Calculated properties

clean m-ZrO₂(1̄11), C atom (bonded to 3 H and C; 2.3 Å above the adsorbate-free surface's top heavy atom) of intact adsorbed AlEt3, adsorbate coverage of 0.75 per nm² | r2SCAN on r2SCAN+rVV10 geometries | net Bader charge of the carbon atom in the ground state: 0.06 e | QTAIM charge of C in the presence of the core hole, including the hole's charge: -1.07 e | number of electrons gained by the adsorbate on core-hole formation from Bader analysis, which overestimates the charge transfer: 0.09
aminated monoclinic HfO₂(001) slab with 3.8 NH₂ and 3.8 OH per nm², both in bridge sites, C atom (in C7H5CoO2; bonded to H, 2 C and Co; one of 5 alike) of reacted CoCp(CO)2 (turned into C7H7CoNO2 (with NH2 from the slab, on Hf)), adsorbate coverage of 0.95 per nm² | r2SCAN on r2SCAN+rVV10 geometries (remark: the surface is metastable, as it has a lower form; other products may be lower) | net Bader charge of the carbon atom in the ground state: -0.03 e | max–min spread in initial-state C 1s chemical shifts among like atoms: 0.28 eV
hydroxylated hexagonal La2O3(0001), with 10.0 OH per nm², C atom (in C9H24HfN3; bonded to 2 H, N and C; one of 3 alike) of the adsorbed product of the step O-H* + Hf(NEtMe)4 → O-Hf(NEtMe)3* + HNEtMe, coverage 0.83 per nm² | r2SCAN on r2SCAN+rVV10 geometries (remark: one of several forms of this termination; the surface is metastable, as it has a lower form; the product may have lower forms) | net Bader charge of the carbon atom in the ground state: 0.43 e | max–min spread in initial-state C 1s chemical shifts among like atoms: 0.41 eV
hydroxyl-covered (0001) face of alpha-Al₂O₃ bearing 15.3 bridged OH groups per square nanometre, C atom (in a molecule with no bond to the surface; bonded to O and 2 C; one of 6 alike) of intact adsorbed Ir(acac)3, adsorbate coverage of 0.73 per nm² | r2SCAN on r2SCAN+rVV10 geometries | net Bader charge of the carbon atom in the ground state: 0.69 e | QTAIM charge of C in the presence of the core hole, including the hole's charge: -0.41 e | number of electrons gained by the adsorbate on core-hole formation from Bader analysis, which overestimates the charge transfer: 0.05 | max–min spread in initial-state C 1s chemical shifts among like atoms: 0.05 eV
clean (0001) surface of β-Si₃N₄, C atom (bonded to 3 H and C; 3.5 Å above the adsorbate-free surface's top heavy atom; one of 3 alike) of intact adsorbed SiH2(NEt2)2, adsorbate coverage of 0.67 per nm² | r2SCAN on r2SCAN+rVV10 geometries (remark: the surface is metastable, as it has a lower form; partly dissociated, with a bond stretched by over 18%; at best metastable, as a reacted form is lower) | net Bader charge of the carbon atom in the ground state: 0.04 e | QTAIM charge of C in the presence of the core hole, including the hole's charge: -1.10 e | number of electrons gained by the adsorbate on core-hole formation from Bader analysis, which overestimates the charge transfer: 0.14 | max–min spread in initial-state C 1s chemical shifts among like atoms: 0.06 eV
bare Mo(110), C atom (bonded to H and 2 C, and to 3 Mo of the surface; one of 2 alike) of intact adsorbed NiCp2, coverage 0.89 per nm² | r2SCAN on r2SCAN+rVV10 geometries (remark: partly dissociated, with a bond stretched by over 18%; at best metastable, as a reacted form is lower) | net Bader charge of the carbon atom in the ground state: -0.35 e | QTAIM charge of C in the presence of the core hole, including the hole's charge: -1.19 e | number of electrons gained by the adsorbate on core-hole formation from Bader analysis, which overestimates the charge transfer: 0.83
Ru(0001) surface with a monolayer of hydrogen adsorbed at fcc hollow sites, C atom (in a molecule with no bond to the surface; bonded to H, 2 C and Hf; one of 5 alike) of intact adsorbed HfCp(NMe2)3, adsorbate coverage of 0.99 per nm² | r2SCAN on r2SCAN+rVV10 geometries (remark: at best metastable, as a reacted form is lower; the hole is probably overscreened in this small cell; a charge-transfer final state, so the main line may lie higher) | QTAIM charge of C in the presence of the core hole, including the hole's charge: -1.30 e | number of electrons gained by the adsorbate on core-hole formation from Bader analysis, which overestimates the charge transfer: 0.46